| formula | symmetry | case | functional | remark | result |
|---|---|---|---|---|---|
| orthorhombic TiSi2 | Cmcm, #63 | Sb diffusion by exchange with a vacancy, substituting for Si, with an Si vacancy partner, cell setting a < c < b | PBEsol on r²SCAN geometries | not checked against measurements; activation energies built on it missed their lab check | activation energy for migration within the (010) plane 1.10 eV; upper bound on the 3D migration barrier 2.66 eV; E_saddle,max (solute hops) − E_min (solute–vacancy pair) 0.73 eV |
| elementary step OH* + * → H* + O* on Ir(211) with 9.1 O/nm² pre-adsorbed | - | supercell area of 1.09 nm² | rev-vdW-DF2 | the layer has a lower arrangement that the search missed; the layer rearranges into a higher form than its reference, and a lower one may exist; the search may have missed a lower arrangement of the layer | TS O···H distance (bond cleavage) 1.48 angstrom; magnitude of the TS imaginary frequency with the slab atoms held fixed 1081 cm^-1; Bader charge on the adsorbate in the transition state (net) -0.53 e; ZPE correction to the forward barrier -0.20 eV |
| a Si vacancy near the interface of Si4O5N2 on Si(001) | - | 0.6 Å into the Si from interface 2, at a site bonded to 2 O + 2 Si, Fermi level at the VBM of Si, against Si | HSE | one site in one model; includes a wider rearrangement of the stack; its rebonding leaves an atom further out short of a bond; not checked against measurements | formation energy, charge state +2 3.62 eV |
| bare (110)-oriented tungsten surface | - | Co atom (in C5H5Co; bonded to 5 C, and to 4 W of the surface) of the adsorbed product of the step CoCp2 → Co(C5H5)* + C5H5*, surface coverage 0.88 nm⁻² | r²SCAN+rVV10 | the product may have lower forms | smallest bond length d(Co–C) 2.09 angstrom; distance from Co to its farthest bonded C neighbor 2.11 angstrom; minimum adsorbate–substrate bond length d(Co–W) 2.37 angstrom; d_max(Co–W_surf) 2.84 angstrom; vertical offset Δz from the highest non-H atom of the pre-adsorption surface 1.8 angstrom |
| dried amorphous SiO2 surface with strained, exposed Si and a free OH density of 1.4 nm⁻² | - | surface O atom (bonded to 2 Si, and to Ta of the adsorbate; 0.3 Å below the adsorbate-free surface's top heavy atom) beside intact adsorbed Ta(NMe2)5, surface coverage 0.69 nm⁻² | PBEsol ΔSCF on r²SCAN+rVV10 geometries | its lab check passed, but had no case like this; one small patch, and a learned potential made the glass; the surface is metastable, as it has a lower form; at best metastable, as a reacted form is lower | E_B(O 1s) (adsorbate-free surface E_vac = 0, calibrated to one experimental line) 537.45 eV; binding energy offset of the oxygen 1s photoemission peak from the substrate's own peak -0.72 eV |
| amorphous-phase Ga2O3 | - | O atom (neighbours Ga at 1.92 Å (which has 4 O), Ga at 2.00 Å (4 O), Ga at 2.01 Å (5 O), Ga at 2.34 Å (5 O); 2.07 Å from the defect) at an O vacancy (charge +2; the missing O was bonded to 3 Ga; nearest metals Ga at 1.7 Å, Ga at 2.1 Å, Ga at 2.8 Å, Ga at 3.1 Å and Ga at 3.6 Å) | r²SCAN ΔSCF | not checked against measurements; a learned potential made the glass; includes a lasting rearrangement of the glass; without the cell's charged background, about 0.2 eV higher per unit of positive charge | ΔBE(O 1s) relative to the O mean in the defect-free film 0.93 eV |
| O vacancy with added N near the amorphous Al2O3/amorphous InGaZnO4 interface | - | 0.7 Å deep in a-InGaZnO4, measured from interface 2 | TASK | one site in one model; a metastable level in HSE06; the passivant doesn't stay bonded at the defect; includes a wider rearrangement of the stack; an unsure charge correction; its depth differs with its charge; the same calculation in HSE06 missed its lab check | thermodynamic transition level ε(+5/+4) relative to the valence band maximum of amorphous InGaZnO4 1.45 eV |
| the reaction CH2CHCHCH2* → CH2CHCHCH* + H* on Rh(100) | - | - | harmonic transition-state theory on rev-vdW-DF2 | this method missed its lab check on barriers | log₁₀ of the forward rate constant k_f (s⁻¹) at 200 °C 8.5; log₁₀ of the forward rate constant k_f (s⁻¹) at 300 °C 9.3; log₁₀ of the forward rate constant k_f (s⁻¹) at 400 °C 9.8; log₁₀(k_−1/s⁻¹), reverse step, per site with θ = 1 for each reacting adsorbate, T = 300 °C 8.3; log10 γ at 300 °C, γ = reaction probability per gas-surface collision 0.0 |
| intermediate (IM) on the aqueous-phase pathway for Sn–O bond breaking by HCl in the SnF3-OSn(OH)3 cluster model of SnO2 | - | 3 further explicit waters, etchant at 1 mol/L, its parts already together, a path on which the metal first binds the new group; at this point: with the bond whole and a new group other than water on the metal | B3LYP-D4/C-PCM | - | Sn–O_LG distance (LG: leaving group) 2.111 angstrom; new Sn–Cl bond length 2.395 angstrom; ∠(new bond, bond to LG) 92 deg |
| an O vacancy with 2 N in place of 2 O beside it near the interface of amorphous SiO2 on amorphous InGaZnO4 | - | 3.3 Å into the amorphous InGaZnO4 from interface 1 | HSE | one site in one model; a metastable level; the glass itself may hold the carrier; includes a wider rearrangement of the stack; this method missed its lab check | thermodynamic transition level ε(+2/+1) relative to the valence band maximum of amorphous InGaZnO4 2.20 eV |
| sphalerite ZnTe | - | Cu-for-Zn substitution, net spin moment: 1 μB for charge 0, 0 μB for charge -1 | DD-r²SCAN | such barriers missed their lab check, and real ones can be far lower | ΔE_b for h⁺ capture (Marcus), initial charge state -1 0.18 eV |
| reaction cyclo[C(CCH2)CCHCHCH]* → cyclo[CCCHCHCH]* + CH2C* on Co/Si-terminated CoSi2(110) | - | - | r²SCAN+rVV10//rev-vdW-DF2 | the same calculation in rev-vdW-DF2 missed its lab check; the barrier may be too low, as DFT didn't follow the whole path | E_a from the adsorbed reactant 1.91 eV |
| p(2×2)-O on Ru(0001) at a quarter monolayer in hcp hollows | - | band of the C-H stretch of CH bonded to two C and Pt (4 modes per cell) at the reacting site after the step Pt(MeCp)Me3 → C9H15Pt* + H* (Pt(MeCp)Me3 dissociates at a C-H bond of the ring's methyl), 1.0 nm² surface cell | r²SCAN+rVV10 | such values missed their lab check in r2SCAN+rVV10; the product may have lower forms | intensity-weighted ⟨ν̃_harm⟩ 3222 cm^-1; 0→1 transition wavenumber (Morse oscillator estimate) 3097 cm^-1; ν̃_harm with H replaced by ²H 2385 cm^-1 |
| cubic In2O3 | - | interstitial F atom, net spin moment: 2 μB for charge +1, 1 μB for charge 0 | HISS | the same atoms are lower as another defect; such barriers missed their lab check, and real ones can be far lower | E_b,n (classical, CC diagram, q = +1 before capture) 0.42 eV |
| hydroxylated monoclinic-phase ZrO2(-111) at 4.5 bridging OH per nm² | - | reaction O-H* + Ti(OiPr)4 → O-Ti(OiPr)3* + iPrOH (first ligand exchange), cell area 1.33 nm² | r²SCAN+rVV10 | not checked against measurements | net energy change from isolated reactants to isolated products -2.75 eV; energy of reaction ΔE_r at the most favourable site studied (reactants and products both separated) -2.83 eV; energy of reaction with all products still adsorbed, relative to the isolated reactants -2.70 eV; energy required to desorb the gaseous product -0.05 eV |
| HfO2 | Pca21 | Al on Hf's site next to N on O's site, charge +3, spin 1/2, on the O site with 3 Hf at a mean 2.10 Å, about C1 symmetry, nucleus: Hf with 7 O at 2.06 to 2.29 Å, 3.08 Å from the atom with the most spin | HSE | the electron may be partly the host's own | spin density integrated over the atom's Voronoi cell 0.010 electrons; integrated p spin density inside the atomic PAW sphere 0.002 electrons; d contribution to the site's PAW-sphere spin magnetisation 0.006 electrons |
| the reaction Al(C2H5)3* → Al(C2H5)2* + C2H5* on Al-terminated γ-TiAl(110) precovered with 6.6 C2H5 per nm² | - | 1.37 nm² cell | rev-vdW-DF2 | this method missed its lab check on clean surfaces' barriers; the barrier may be too high, as the path starts above the reactants' lowest state; the saddle has no imaginary mode on a rigid slab; the surface itself rearranges; the layer rearranges into a higher form than its reference, and a lower one may exist; may include a further rebuilding of the surface; it binds differently on the clean surface | difference in gas-referenced transition-state energy between the covered and clean surfaces (covered − clean) 3.54 eV |
| amorphous In-Ga-Zn oxide (In:Ga:Zn = 1:3:6) | - | O atom (bonded to 1 In and 2 Zn; 2.93 Å from the defect) at an O vacancy holding two H (charge 0; as two H on metals; the missing O was bonded to 4 Zn; nearest metals Zn at 1.8 Å, Zn at 2.1 Å, Zn at 2.4 Å, Zn at 2.8 Å and Ga at 3.4 Å) | LAK on r²SCAN geometries | such values missed their lab check; a learned potential made the glass | oxygen-17 quadrupolar coupling C_Q 4.19 MHz |
| tetragonal Nb4N3 | I4/mmm, #139 | B bound to the Nb vacancy, most stable inequivalent Nb site, 5 Nb neighbours around B, including the vacancy formation energy, B supplied by B2H6 with H2 as by-product, Nb removed to elemental Nb | RPBE on rescaled r²SCAN geometries | not checked against measurements; a site further from the vacancy may bind it more | energy of solution ΔE_sol (ZPE not included) 0.69 eV; heat of solution with the ZPE correction calculated in r2SCAN 0.37 eV |
| aqueous SiH(SiH3)(OH)-H + H2O reaction (Si-H cleavage, Si cluster model) | - | model with 3 extra explicit waters, reacting associatively in pure water | LC-ωPBE-D3(BJ)/SMD//B3LYP-D4 | this method missed its lab check; in ωB97M-V/SMD it lies below a neighboring minimum, so is no barrier from that side | Gibbs free energy of the first transition state (Si-O bond formation and 2 H transfers) relative to the separated reactants at 25 °C 88.6 kJ mol⁻¹ |
| SiH3N(CH3)2 adsorbed on the N(CH3)2-precovered Si-terminated NbSi2(10-12) surface (3.9 N(CH3)2/nm²) | - | supercell area of 1.53 nm² | rev-vdW-DF2 | this method missed its lab check on clean surfaces; an adsorbed state may be short-lived | adsorption energy E_ads (negative = bound) -0.38 eV |
| cubic ordered Mg0.75Cd0.25Te | P-43m, #215 | Sb-for-Mg substitution, atomically ordered alloy | r²SCAN+rVV10 with HSE06 band edges | - | zero-phonon line for hole capture in charge state 0 1.72 eV; relaxation energy for hole capture in charge state 0 0.79 eV; average vibrational quantum for hole capture by a center of charge 0 11 meV; Huang–Rhys factor S (lower bound, hole capture, q = 0) 72.0; classical NMP hole-capture barrier (initial charge state 0) 0.27 eV; free-to-bound emission linewidth at 300 K (hole capture in charge state 0) 0.48 eV |
| zinc-blende InP | F-43m | S on P's site next to a vacancy of P, charge +1, spin 1/2, about C1 symmetry, nucleus: P with 4 In at 2.55 to 2.57 Å, 2.57 Å from the atom with the most spin | DD-PBE0 on HSE06 geometries | this charge is never the stable one; the isotropic part lacks core polarization | ³¹P Fermi contact hyperfine constant 112 MHz; axial hyperfine parameter b of phosphorus-31 (with A∥ = a + 2b) 17.7 MHz |
| H/Mo(110) at a coverage of 10.7 atoms/nm² | - | recoil ejection of Mo from the surface, 0 K, 0.84 nm² cell, Mo kicked outward along the normal, 10 Mo-Mo and 3 Mo-H bonds to the surface, 1.06 Å below the topmost atom | r²SCAN molecular dynamics | this method missed its lab check on differences between elements' cohesive energies; it probably has to squeeze past another atom; from the kinematics of one elastic head-on hit from behind, so not a sputtering threshold | lowest helium-ion bombardment energy capable of producing the threshold recoil 54.8 eV; lowest neon-ion bombardment energy capable of producing the threshold recoil 14.7 eV; lowest argon-ion bombardment energy capable of producing the threshold recoil 10.1 eV; lowest krypton-ion bombardment energy capable of producing the threshold recoil 8.46 eV; lowest xenon-ion bombardment energy capable of producing the threshold recoil 8.63 eV; incident e⁻ energy at the onset of ejection by direct momentum transfer 288 keV |